First-principles data

- amorphous indium gallium oxide with an atomic In:Ga ratio of 1:2, Ga atom (with a share of the trapped electrons; neighbours O at 1.86, 1.89 and 1.91 Å; nearest metal Ga at 2.67 Å; 1.63 Å from the defect) at an O vacancy (charge 0; the missing O was bonded to 3 Ga; nearest metals Ga at 1.6 Å, Ga at 1.7 Å, Ga at 2.3 Å, Ga at 2.9 Å and Ga at 3.1 Å): r²SCAN (remark: such values missed their lab check; a learned potential made the glass) C_Q(⁷¹Ga) -11.3 MHz, η_Q 0.54
- amorphous gallium zinc oxide with an atomic Ga:Zn ratio of 1:1, Ga atom (bonded to 4 O; 3.37 Å from the defect) at interstitial H (charge +1; as a hydroxyl; nearest metals Ga at 2.3 Å, Ga at 2.3 Å, Zn at 2.4 Å, Ga at 2.7 Å and Zn at 3.0 Å): HSE06 on r2SCAN geometries (remark: such values missed their lab check; a learned potential made the glass; includes a lasting rearrangement of the glass) C_Q(⁷¹Ga) 19.1 MHz
- amorphous indium gallium oxide with an atomic In:Ga ratio of 1:5, Ga atom (bonded to 4 O at 1.78 to 1.87 Å), defect-free, quenched sample 3: HSE06 on r2SCAN geometries (remark: such values missed their lab check; a learned potential made the glass; the sign means little, as η is near 1) C_Q(⁷¹Ga) -20.1 MHz
- amorphous gallium zinc oxide with an atomic Ga:Zn ratio of 5:1, Ga atom (bonded to 6 O; to 5 O without the defect; 2.31 Å from the defect) at interstitial H (charge +1; as a hydroxyl; nearest metals Ga at 2.3 Å, Zn at 2.3 Å, Ga at 2.6 Å, Ga at 2.7 Å and Ga at 2.8 Å): r²SCAN (remark: such values missed their lab check; a learned potential made the glass; includes a lasting rearrangement of the glass) C_Q(⁷¹Ga) 16.8 MHz, η_Q 0.55
- amorphous gallium zinc oxide with an atomic Ga:Zn ratio of 1:2, Ga atom (bonded to 4 O at 1.80 to 1.88 Å), defect-free, quenched sample 7: HSE06 on r2SCAN geometries (remark: such values missed their lab check; a learned potential made the glass) C_Q(⁷¹Ga) -8.7 MHz
- amorphous gallium zinc oxide with an atomic Ga:Zn ratio of 2:1, Ga atom (bonded to 4 O; 2.60 Å from the defect) at an O vacancy holding one H (charge -1; as H on metal; the missing O was bonded to 3 Ga; nearest metals Ga at 1.5 Å, Ga at 1.7 Å, Ga at 2.1 Å, Zn at 3.6 Å and Ga at 3.6 Å): r²SCAN (remark: such values missed their lab check; a learned potential made the glass; metals trap two of the electrons) C_Q(⁷¹Ga) 14.3 MHz, η_Q 0.88
- amorphous indium gallium oxide with an atomic In:Ga ratio of 2:1, Ga atom (bonded to 5 O; 2.86 Å from the defect) at an O vacancy (charge 0; the missing O was bonded to 2 In and 2 Ga; nearest metals In at 1.7 Å, Ga at 1.7 Å, In at 2.1 Å, Ga at 2.9 Å and Ga at 3.6 Å): LAK on r2SCAN geometries (remark: such values missed their lab check; a learned potential made the glass; includes a lasting rearrangement of the glass) C_Q(⁷¹Ga) -20.7 MHz
- glassy Ga₂O₃, Ga atom (bonded to 4 O; 2.50 Å from the defect) at interstitial H (charge +1; as a hydroxyl; nearest metals Ga at 2.4 Å, Ga at 2.4 Å, Ga at 2.5 Å, Ga at 2.5 Å and Ga at 2.6 Å): HSE06 on r2SCAN geometries (remark: such values missed their lab check; a learned potential made the glass) C_Q(⁷¹Ga) -15.7 MHz